Calculations on the reaction Ru(dmpd)2* + O* → Ru(dmpd)* + CH3C(CH2)CHC(CH3)CH2O* on Ru(0001) precovered with 5.0 O per nm² (1.59 nm² cell, dmpd: 2,4-dimethylpentadienyl) with optB88-vdW//rev-vdW-DF2 (remark: the same calculation in rev-vdW-DF2 missed its lab check on clean surfaces' barriers; the barrier may be far too high, as the path may not begin at the reactant's lowest pose; the path may rise further; only an estimate, as no saddle converged) yield an activation barrier from the separately adsorbed reactants of 1.01 eV.

With r2SCAN ΔSCF, we obtain for a Zn atom (neighbours O at 1.91, 2.00, 2.07 and 2.41 Å; H at 1.65 Å; nearest metal Zn at 2.86 Å; 1.65 Å from the defect) at an O vacancy with one H 3.7 Å away (charge -1; as H on metal; the missing O was bonded to 4 Zn; the metals nearest to the vacant site are Zn at 1.3 Å, Zn at 1.7 Å, Zn at 1.7 Å, Zn at 2.8 Å and In at 3.3 Å) in amorphous In-Zn oxide (In:Zn = 1:3) (remark: not checked against measurements; a learned potential made the glass; it may ionize in a larger cell; metals trap two of the electrons, and in HSE06 such forms are almost never as stable as charge +1; includes a lasting rearrangement of the glass; without the cell's charged background, about 0.2 eV higher per unit of positive charge) a core-level Zn 2p binding-energy shift (relative to its element's mean in the defect-free film) of -0.25 eV.

Calculations on the reaction Ge-Se + H2S → Ge-SH + H-Se of one molecule with one Ge-Se bond in amorphous GeSe2 (at one 2.36 Å bond picked as typical, with the attacked Ge bonded to 4 Se, and the leaving Se to 2 Ge at an angle of 102° to the bond, in the product) with r2SCAN+rVV10 (remark: a learned potential made the glass) yield a distance from the attacked Ge to the leaving Se of 3.07 Å, a distance from the attacked Ge to the molecule's S of 2.23 Å, a distance from the molecule's S to the transferred H of 4.58 Å and a distance from the leaving Se to the transferred H of 1.48 Å.

With HSE06-D3(BJ)//r2SCAN+rVV10 with a CCSD(T) cluster correction, we obtain for the reaction O-SiH2(NEt2)* + N2H4 → O-SiH2(NHNH2)* + HNEt2 (co-reactant's ligand exchange; following O-H* + SiH2(NEt2)2 → O-SiH2(NEt2)* + HNEt2; the grafted Si is bonded to one O of the surface) on α-cristobalite SiO2(101) with a single-silanol surface concentration of 4.9 × 10¹⁴ cm⁻² (computational cell spanning 1.63 nm^2) (remark: not checked against measurements; the by-product is still bonded) a reaction energy (from the separated reactants to the adsorbed products, before desorption) of -0.05 eV and a desorption energy of the gaseous product of 0.20 eV.

With harmonic transition-state theory on optB88-vdW//rev-vdW-DF2, we obtain for the reaction MoNBr* + H* → MoN* + HBr* on Mo/N-terminated β-Mo2N(001) (remark: the same calculation in rev-vdW-DF2 missed its lab check on barriers; the path's real top is probably higher; only an estimate, as no saddle converged) a log10 of the forward rate constant in s⁻¹ (200 °C, per site at unit coverages) of -14.1, a log10 of the forward rate constant in s⁻¹ (300 °C, per site at unit coverages) of -9.2 and a log10 of the forward rate constant in s⁻¹ (400 °C, per site at unit coverages) of -5.7.

Calculations on *N2H4 → *NH2NH + *H on Mo(321) predosed with fluorine to 10.8 atoms nm⁻² (periodic surface cell of 1.11 square nanometres) with harmonic transition-state theory on rev-vdW-DF2 (remark: this method missed its lab check on clean surfaces' barriers; any barrier to entering the layer is left out) yield a log10 of the reaction probability per collision from the gas (300 °C, if the layer doesn't block it) of -0.1.

With PBE0-D3(BJ)//ωB97X-D3(BJ), we obtain for the gas-phase reaction of SiH(N(CH3)2)3 and Si2H6 yielding SiH2(N(CH3)2)2 and CH3N(CH3)SiH2SiH3 (remark: not checked against measurements) a reaction enthalpy at 298 K of 30.4 kJ/mol.

With DFT-r2SCAN, we obtain for the silicon–silicon complex (Si_{C}–Si_{C}) in 4H-silicon carbide (4H polytype, charge +1, Cs symmetry, local vibrational mode: the 2nd highest of 3, in a phonon gap) a share of the mode's kinetic energy (on the defect's Si) of 0.31, a share of the mode's kinetic energy (on a Si 2.16 Å from the defect's Si) of 0.20, a share of the mode's kinetic energy (on a nearby Si, the highest in share of 3 such) of 0.12, a share of the mode's kinetic energy (on a Si 2.17 Å from the defect's Si) of 0.10, a share of the mode's kinetic energy (on a nearby Si, the 2nd highest in share of 3 such) of 0.07 and a share of the mode's kinetic energy (on a nearby Si, the 3rd highest in share of 3 such) of 0.05.

Calculations on aqueous-phase scission of the gallium–nitrogen bond in GaCl2(H2O)-NH2 (a molecular model for GaN) by HF (1 M etchant, 3 more waters treated explicitly, bond from the metal to the incoming group forms first) with PBE0-D3(BJ)/SMD//B3LYP-D4 (remark: this method missed its lab check; includes the metal's uptake of water; the metal may hold too few waters) yield a Gibbs energy of the intermediate relative to the separated reactants (with the bond whole and a new group other than water on the metal, 25 °C) of 13.8 kJ/mol and a Gibbs energy of the second transition state relative to the separated reactants (Ga-N breaks and H transfer, 25 °C) of 43.3 kJ/mol.

Calculations on the strontium–zirconium complex (Sr_{Hf}–Zr_{Hf}) in monoclinic hafnium oxide [P21/c, No. 14] (charge -2, atom: O with 1 Zr at 1.94 Å, 1 Hf at 2.04 Å and 1 Sr at 2.29 Å, 1.9 Å from the defect) with r2SCAN ΔSCF (remark: such values missed their lab check) yield a core-level O 1s binding-energy shift (relative to the same site in the perfect crystal) of -1.01 eV, a core-level O 1s binding-energy shift (relative to the mean over O's sites in the perfect crystal) of -1.25 eV, an initial-state part of the O 1s shift (relative to the same site in the perfect crystal) of -0.97 eV and a final-state (screening) part of the O 1s shift (relative to the same site in the perfect crystal) of -0.04 eV.

With transition-state theory on r2SCAN+rVV10, we obtain for the reaction O-H* + ZnEt2 → O-ZnEt* + C2H6 (first ligand exchange) on chlorinated α-Al2O3(0001), with 5.1 terminal Cl and 5.1 bridging OH per nm² (1.37 nm² simulation cell) (remark: this method missed its lab check on barriers; a lower path may exist) a log10 of the rate constant of crossing the barrier in s⁻¹ (from the adsorbed state, 100 °C) of 5.8, a log10 of the rate constant of crossing the barrier in s⁻¹ (from the adsorbed state, 200 °C) of 7.3, a log10 of the rate constant of crossing the barrier in s⁻¹ (from the adsorbed state, 300 °C) of 8.3 and a log10 of the rate constant of crossing the barrier in s⁻¹ (from the adsorbed state, 400 °C) of 9.0.

With DFT-PBEsol, we obtain for vacancy-assisted diffusion of substitutional rhenium on tantalum sites in body-centered cubic tantalum (path: the lowest for long-range travel) (remark: this method missed its lab check) a migration volume (positive if pressure raises the barrier) of 1.0 Å³, a slope of the migration barrier with tensile biaxial strain in the (110) plane (minimum over orientations) of -18 meV/%, a slope of the migration barrier with tensile biaxial strain in the (110) plane (maximum over orientations) of -8 meV/% and a slope of the migration barrier with tensile strain under uniaxial stress along [100] of -4 meV/%.